First-principles data

ωB97M-V/SMD//B3LYP-D4 with no outer waters run on aqueous half-reaction [RuO2F3(H2O)]⁻ + 2 H⁺ + 2 e⁻ ⇌ [RuF3(OH)2(H2O)]⁻ (remark: this method missed its lab check; the method's mean absolute error on like measurements is 0.49 V) finished: E°_red (vs. SHE) = 1.46 V
r²SCAN run on Ga2O3 with an amorphous structure, O atom (bonded to 3 Ga; to 4 Ga without the defect; 2.93 Å from the defect) at an O vacancy (charge +2; the missing O was bonded to 3 Ga; nearest metals Ga at 2.4 Å, Ga at 2.4 Å, Ga at 3.0 Å, Ga at 3.2 Å and Ga at 3.5 Å) (remark: such values missed their lab check; a learned potential made the glass; includes a lasting rearrangement of the glass) finished: NQCC C_Q for ¹⁷O = -3.67 MHz, quadrupole asymmetry parameter η = 0.55